Computed values

- SrGa2O4 [P2_1/m, #11]: HSE06 hybrid DFT theoretical lowest direct bandgap 5.038 eV
- NaBO2 [Cmc2_1, #36], uniaxially strained by +3% along [010]: GLLB-SC theoretical lowest direct bandgap 8.825 eV
- ordered Rb0.5K1.5O [P-4m2, #115]: HSE06 hybrid DFT theoretical lowest direct bandgap 3.006 eV
- stannite Cu2HgGeS4 [I-42m, #121], uniaxially strained by -0.75% along [110]: PBE0 theoretical lowest direct bandgap 1.900 eV, ΔE vs. the undeformed cell 0.319 meV atom⁻¹, uniaxial normal stress (compression negative) -0.676 GPa; vs experiment: unstrained Cu2HgGeS4 (high-temperature orthorhombic, Pmn21): band gap 1.6 eV